{"compound": "CaRhSb", "space_group": "Pnma, #62", "method": "r²SCAN", "mean ε2 over 800–2500 nm (interband only, no Drude term)": 27}